Simulation summary

amorphous SiO2 with 4.1 OH per nm², band of the Si-O stretch of O bonded to Mo and Si (mixed with the Si-O stretch of OH bonded to Si; 2 modes per cell) at the reacting site after the step O-H* + (O)2MoCl3* → (O)3MoCl2* + HCl (earlier: MoCl5 binds at O-H and loses Cl as HCl, then the grafted group loses Cl as HCl to another O-H), 1.5 nm² cell by rev-vdW-DF2 (remark: not checked against measurements; one small patch, and a learned potential made the glass; the product may have lower forms) → surface-normal component of the infrared intensity per cell 55 km/mol